rhombohedral Zn3In2O6 (R3m, rhombohedral)
functional: r2SCAN
calculated minimum direct energy gap: 1.08 eV
expt.: Zn3In2O6 (lamellar, wurtzite-type ZnO slabs interspersed with InO3 lamella, R-3m): band gap = 2.6 eV

orthorhombic HfNF (Fdd2, orthorhombic)
functional: HSE06
calculated minimum direct energy gap: 4.53 eV

Ba3HfTi2O9 (Cm)
functional: HSE06
calculated minimum direct energy gap: 3.87 eV

Ca7V4O17 (R-3m)
functional: r2SCAN
calculated minimum direct energy gap: 3.59 eV